Simulation summary

At the HSE06-D3(BJ)//r2SCAN+rVV10 level, the reaction Zn-O-H* + ZrCl4 → Zn-O-ZrCl3* + HCl (next cycle's ligand exchange; following O-H* + ZnMe2 → O-ZnMe* + CH4 and then O-ZnMe* + H2O → O-Zn(OH)* + CH4; the grafted Zn is bonded to one O and one OH of the surface) on OH-terminated α-cristobalite SiO2(101) with 4.9 OH nm⁻² as single silanols (1.63 nm² supercell) shows an E_LUMO of the reacted slab vs. vacuum (any gas-phase product removed) of -2.63 eV.